Relaxed structures from a DFT study of SiH2(NHtBu)2 adsorbed on bare GaAs(110)

They can include metastable forms and reference structures, such as a clean host or a free molecule. Learned potentials proposed many of the starting structures, and made any amorphous part.

A slab (As40C8Ga40H22N2Si), relaxed in r2SCAN+rVV10 with the first 32 atoms held:
113
Lattice="13.8337 0 0 -4.6112 13.0425 0 0 0 32" pbc="T T F"
As 2.446 0.716 5
As 9.363 0.716 5
As 4.752 3.977 5
As 11.668 3.977 5
As 0.14 7.237 5
As 7.057 7.237 5
As 2.446 10.498 5
As 9.363 10.498 5
Ga 2.629 3.032 5.671
Ga 9.546 3.032 5.671
Ga -1.982 6.292 5.671
Ga 4.935 6.292 5.671
Ga 0.324 9.553 5.671
Ga 7.24 9.553 5.671
Ga -4.287 12.814 5.671
Ga 2.629 12.814 5.671
Ga 3.428 0.021 7.158
Ga 10.345 0.021 7.158
As 5.744 0.83 7.238
As 12.66 0.83 7.238
Ga 5.734 3.282 7.158
Ga 12.651 3.282 7.158
As 1.132 4.09 7.238
As 8.049 4.09 7.238
Ga 1.123 6.543 7.158
Ga 8.039 6.543 7.158
As 3.438 7.351 7.238
As 10.355 7.351 7.238
Ga 3.428 9.803 7.158
Ga 10.345 9.803 7.158
As -1.173 10.612 7.238
As 5.744 10.612 7.238
Ga 6.899 0 9.241
As 2.333 0.783 9.239
As 9.221 0.808 9.223
Ga 2.311 3.241 9.222
Ga 9.217 3.266 9.232
As 4.631 4.057 9.23
As 11.535 4.083 9.22
Ga -2.308 6.539 9.232
Ga 4.628 6.517 9.22
As 0.013 7.34 9.217
As 6.948 7.324 9.233
Ga 6.919 9.784 9.23
As 2.303 10.587 9.22
As 9.244 10.585 9.232
Ga -4.605 13.04 9.219
Ga -0.025 9.798 9.28
As 12.622 0.868 11.169
As 1.132 4.099 11.19
As 8.047 4.092 11.231
Ga 1.155 6.549 11.247
As 3.461 7.352 11.2
As 10.375 7.364 11.235
As 5.716 10.612 11.203
Ga 10.329 0.019 11.281
As 5.735 0.815 11.254
Ga 5.735 3.269 11.301
Ga 12.646 3.31 11.281
Ga 8.064 6.546 11.304
Ga -3.469 9.828 11.304
Ga 3.394 9.799 11.282
As -1.134 10.562 11.344
Ga -1.189 13.014 11.319
Ga -4.346 12.883 12.734
Ga 9.549 3.024 12.786
Ga 2.621 3.067 12.767
Ga -1.943 6.303 12.804
Ga 4.944 6.301 12.781
Ga 7.206 9.568 12.773
Ga 2.649 12.784 12.796
Ga 0.162 9.596 13.241
As 2.378 0.756 13.429
As 0.235 7.151 13.404
As 2.474 10.466 13.439
As 9.299 10.588 13.417
As 9.376 0.709 13.454
As 4.747 3.984 13.456
As 11.67 3.975 13.452
As 7.067 7.254 13.459
H -2.711 8.313 14.038
H -1.627 10.806 14.624
N -1.047 10.058 15.024
H 0.826 11.998 14.954
Si -2.242 8.733 15.386
H -0.647 12.737 15.592
H 10.412 5.566 15.717
C 0.176 12.06 15.827
H -0.755 7.009 15.906
H 1.533 9.634 15.888
H 10.448 9.281 16.136
C -0.341 10.687 16.236
N -1.551 7.484 16.317
H 9.559 6.963 16.397
H -1.198 4.848 16.639
C 10.219 6.125 16.636
H 0.754 12.49 16.647
C 0.801 9.783 16.683
H 0.427 8.814 17.01
H -2.205 11.453 17.061
H 9.682 5.469 17.326
C -2.299 6.608 17.256
C -1.335 10.877 17.382
H 1.316 10.257 17.521
C -1.405 5.408 17.555
H -1.67 9.925 17.793
H -0.457 5.734 17.989
H -0.842 11.428 18.186
H 11.94 4.735 18.261
H 10.611 8.241 18.356
C -2.589 7.373 18.548
H -1.658 7.715 19.005
H 10.723 6.731 19.26

A slab (As40C8Ga40H22N2Si), relaxed in r2SCAN+rVV10 with the first 32 atoms held:
113
Lattice="13.8337 0 0 -4.6112 13.0425 0 0 0 32" pbc="T T F"
As 2.446 0.716 5
As 9.363 0.716 5
As 4.752 3.977 5
As 11.668 3.977 5
As 0.14 7.237 5
As 7.057 7.237 5
As 2.446 10.498 5
As 9.363 10.498 5
Ga 2.629 3.032 5.671
Ga 9.546 3.032 5.671
Ga -1.982 6.292 5.671
Ga 4.935 6.292 5.671
Ga 0.324 9.553 5.671
Ga 7.24 9.553 5.671
Ga -4.287 12.814 5.671
Ga 2.629 12.814 5.671
Ga 3.428 0.021 7.158
Ga 10.345 0.021 7.158
As 5.744 0.83 7.238
As 12.66 0.83 7.238
Ga 5.734 3.282 7.158
Ga 12.651 3.282 7.158
As 1.132 4.09 7.238
As 8.049 4.09 7.238
Ga 1.123 6.543 7.158
Ga 8.039 6.543 7.158
As 3.438 7.351 7.238
As 10.355 7.351 7.238
Ga 3.428 9.803 7.158
Ga 10.345 9.803 7.158
As -1.173 10.612 7.238
As 5.744 10.612 7.238
Ga 6.923 0.001 9.224
Ga 13.83 -0.001 9.23
As 2.317 0.804 9.222
As 9.243 0.805 9.225
Ga 2.297 3.261 9.237
Ga 9.226 3.262 9.225
As 4.621 4.067 9.229
As 11.548 4.066 9.231
Ga -2.307 6.524 9.232
Ga 4.608 6.525 9.234
As 0.019 7.322 9.232
As 6.929 7.333 9.228
Ga 0 9.78 9.231
Ga 6.916 9.792 9.239
As 2.325 10.585 9.232
As 9.241 10.585 9.233
As 5.734 0.833 11.2
As 12.681 0.817 11.221
As 1.134 4.083 11.244
As 8.034 4.105 11.202
As 3.438 7.353 11.232
As 10.352 7.364 11.217
As -1.175 10.61 11.217
As 5.752 10.616 11.247
Ga 3.424 0.019 11.284
Ga 10.365 0.027 11.283
Ga 5.727 3.284 11.297
Ga 12.653 3.262 11.293
Ga 1.125 6.535 11.303
Ga 8.04 6.555 11.295
Ga 3.437 9.806 11.302
Ga 10.337 9.82 11.319
Ga 2.642 3.018 12.807
Ga 9.527 3.059 12.762
Ga -1.99 6.3 12.778
Ga 4.944 6.296 12.792
Ga 0.315 9.552 12.787
Ga 7.259 9.572 12.829
Ga 2.598 12.808 12.765
Ga -4.358 12.889 12.95
As 2.487 0.699 13.432
As 9.32 0.745 13.41
As 11.646 3.982 13.443
As 4.761 3.982 13.463
As 0.133 7.234 13.462
As 7.066 7.24 13.458
As 2.439 10.501 13.459
As 9.383 10.507 13.471
H 13.199 0.7 14.328
H 6.411 12.57 14.968
H 0.405 3.527 15.121
H 5.322 10.416 15.329
N 7.056 12.391 15.734
Si 12.966 0.426 15.841
H 1.456 2.26 15.794
H 6.893 9.707 15.784
C 0.893 3.167 16.031
C 6.016 10.241 16.159
H -4.209 12.892 16.326
H 11.789 2.331 16.421
H 1.607 3.924 16.367
N 12.677 1.899 16.643
H -1.375 4.586 16.56
H 4.488 12.487 16.569
C 6.439 11.57 16.788
H 5.509 9.601 16.884
C -0.156 2.885 17.115
C 5.215 12.288 17.361
C -0.898 4.174 17.453
H 8.347 10.811 17.485
H 10.12 0.2 17.804
H -0.206 4.921 17.843
C 7.467 11.319 17.886
H 1.041 1.393 18.146
H 4.727 11.682 18.127
H 12.169 3.989 18.209
H 7.785 12.259 18.349
C 0.528 2.331 18.366
H 1.268 3.039 18.745
H 7.035 10.694 18.668
H -0.211 2.144 19.148

A slab (As40C8Ga40H22N2Si), relaxed in r2SCAN+rVV10 with the first 32 atoms held:
113
Lattice="13.8337 0 0 -4.6112 13.0425 0 0 0 32" pbc="T T F"
As 2.446 0.716 5
As 9.363 0.716 5
As 4.752 3.977 5
As 11.668 3.977 5
As 0.14 7.237 5
As 7.057 7.237 5
As 2.446 10.498 5
As 9.363 10.498 5
Ga 2.629 3.032 5.671
Ga 9.546 3.032 5.671
Ga -1.982 6.292 5.671
Ga 4.935 6.292 5.671
Ga 0.324 9.553 5.671
Ga 7.24 9.553 5.671
Ga -4.287 12.814 5.671
Ga 2.629 12.814 5.671
Ga 3.428 0.021 7.158
Ga 10.345 0.021 7.158
As 5.744 0.83 7.238
As 12.66 0.83 7.238
Ga 5.734 3.282 7.158
Ga 12.651 3.282 7.158
As 1.132 4.09 7.238
As 8.049 4.09 7.238
Ga 1.123 6.543 7.158
Ga 8.039 6.543 7.158
As 3.438 7.351 7.238
As 10.355 7.351 7.238
Ga 3.428 9.803 7.158
Ga 10.345 9.803 7.158
As -1.173 10.612 7.238
As 5.744 10.612 7.238
Ga 6.932 0.005 9.225
As 2.307 0.803 9.211
As 9.257 0.802 9.236
Ga 2.295 3.259 9.228
Ga 9.222 3.258 9.224
As 4.614 4.067 9.227
As 11.543 4.063 9.233
Ga -2.306 6.522 9.231
Ga 4.604 6.525 9.234
As 0.024 7.306 9.233
As 6.923 7.341 9.224
Ga 0.016 9.762 9.214
Ga 6.912 9.8 9.242
As 2.333 10.586 9.231
As 9.233 10.602 9.223
Ga 13.814 0.017 9.272
As 5.722 0.832 11.189
As 1.14 4.061 11.233
As 8.003 4.116 11.182
As 3.439 7.354 11.234
As 10.339 7.384 11.201
As -1.161 10.589 11.185
Ga -1.193 13.028 11.246
Ga 10.386 0.044 11.309
As 12.716 0.81 11.328
Ga 5.7 3.284 11.303
Ga 12.651 3.255 11.29
Ga 1.133 6.514 11.303
Ga 8.031 6.562 11.286
Ga 3.445 9.809 11.303
Ga 10.344 9.845 11.289
As 5.761 10.626 11.259
Ga 9.471 3.064 12.743
Ga 2.628 2.965 12.814
Ga -2.006 6.336 12.764
Ga 4.938 6.291 12.797
Ga 0.321 9.556 12.774
Ga 7.285 9.558 12.812
Ga 2.583 12.815 12.761
Ga -4.392 12.961 13.229
As 2.567 0.626 13.41
As 9.296 0.764 13.42
As 11.581 4.019 13.407
As 0.125 7.237 13.45
As 9.416 10.499 13.45
As 4.738 3.98 13.475
As 7.066 7.235 13.458
As 2.439 10.506 13.456
H 0.67 2.985 14.007
H 12.288 1.376 14.441
H 6.583 12.18 14.839
N 13.093 1.011 14.96
Si 0.342 2.407 15.346
H 7.971 11.249 15.453
H 1.492 5.513 15.646
C 7.231 12.008 15.701
H 1.566 1.851 15.945
H 10.636 1.355 16.13
H -1.095 4.077 16.054
C 12.506 0.257 16.164
H 2.444 4.134 16.238
N -0.288 3.579 16.411
C 1.789 4.957 16.539
H 6.61 11.618 16.51
H -3.997 12.45 16.631
C 11.444 1.134 16.832
H -0.609 6.212 16.845
C 9.018 12.967 17.138
H 11.867 2.068 17.197
H 2.377 5.622 17.176
C 0.553 4.44 17.285
H 0.189 0.815 17.631
H 11.012 0.591 17.674
C -0.311 5.621 17.715
H 8.628 12.306 17.913
H 1.591 2.774 18.218
H -1.209 5.273 18.23
H 0.243 6.274 18.391
C 0.983 3.633 18.51
H 0.109 3.27 19.053
H 1.582 4.25 19.183

A slab (As40C8Ga40H22N2Si), relaxed in r2SCAN+rVV10 with the first 32 atoms held:
113
Lattice="13.8337 0 0 -4.6112 13.0425 0 0 0 32" pbc="T T F"
As 2.446 0.716 5
As 9.363 0.716 5
As 4.752 3.977 5
As 11.668 3.977 5
As 0.14 7.237 5
As 7.057 7.237 5
As 2.446 10.498 5
As 9.363 10.498 5
Ga 2.629 3.032 5.671
Ga 9.546 3.032 5.671
Ga -1.982 6.292 5.671
Ga 4.935 6.292 5.671
Ga 0.324 9.553 5.671
Ga 7.24 9.553 5.671
Ga -4.287 12.814 5.671
Ga 2.629 12.814 5.671
Ga 3.428 0.021 7.158
Ga 10.345 0.021 7.158
As 5.744 0.83 7.238
As 12.66 0.83 7.238
Ga 5.734 3.282 7.158
Ga 12.651 3.282 7.158
As 1.132 4.09 7.238
As 8.049 4.09 7.238
Ga 1.123 6.543 7.158
Ga 8.039 6.543 7.158
As 3.438 7.351 7.238
As 10.355 7.351 7.238
Ga 3.428 9.803 7.158
Ga 10.345 9.803 7.158
As -1.173 10.612 7.238
As 5.744 10.612 7.238
Ga 6.932 0.005 9.226
As 2.309 0.801 9.216
As 9.259 0.799 9.239
Ga 2.294 3.257 9.23
Ga 9.221 3.255 9.223
As 4.612 4.065 9.227
As 11.541 4.062 9.229
Ga 4.603 6.523 9.233
Ga 11.527 6.521 9.229
As 0.023 7.306 9.232
As 6.922 7.339 9.223
Ga 0.012 9.763 9.217
Ga 6.91 9.799 9.241
As 2.329 10.586 9.229
As 9.23 10.602 9.218
Ga 13.814 0.017 9.275
As 5.728 0.829 11.194
As 1.139 4.059 11.236
As 7.998 4.111 11.178
As 3.436 7.353 11.233
As 10.337 7.381 11.199
As -1.168 10.589 11.188
Ga 10.387 0.042 11.317
As 12.716 0.81 11.332
Ga 5.696 3.28 11.303
Ga 12.651 3.253 11.281
Ga 1.131 6.512 11.302
Ga 8.031 6.557 11.283
Ga 3.438 9.807 11.3
Ga 10.336 9.842 11.281
As 5.752 10.624 11.254
Ga -1.188 13.029 11.255
Ga 9.464 3.056 12.737
Ga 2.626 2.966 12.821
Ga -2.009 6.33 12.761
Ga 4.934 6.288 12.794
Ga 7.274 9.543 12.795
Ga 0.316 9.554 12.773
Ga 2.59 12.813 12.769
Ga -4.386 12.974 13.23
As 2.57 0.629 13.421
As 9.305 0.761 13.432
As 11.575 4.01 13.389
As 0.121 7.235 13.447
As 9.396 10.496 13.432
As 4.737 3.979 13.477
As 7.063 7.227 13.455
As 2.435 10.501 13.455
H 0.678 2.961 14.039
H 12.275 1.249 14.646
H 7.407 11.585 14.874
N 13.176 0.949 15.032
Si 0.312 2.439 15.39
H 6.207 12.635 15.631
H 1.372 5.578 15.724
H -3.938 11.703 15.829
C 7.147 12.107 15.794
H -1.235 4.077 15.911
H 1.526 1.98 16.086
C 12.856 0.031 16.222
N -0.439 3.63 16.346
H 2.281 4.252 16.479
H -0.867 6.264 16.636
H 6.994 11.361 16.575
C -4.323 12.332 16.633
C 1.575 5.066 16.667
H -3.535 13.02 16.942
H 11.489 1.47 17.119
C 0.272 4.541 17.282
H 2.064 5.772 17.342
C 12.327 0.835 17.411
H 9.281 11.684 17.48
C -0.665 5.713 17.558
H 13.093 1.468 17.855
H -1.611 5.359 17.972
H 11.979 0.134 18.172
H -0.213 6.404 18.272
H 1.205 2.927 18.401
C 0.575 3.801 18.585
H -0.349 3.469 19.061
H 1.108 4.454 19.278
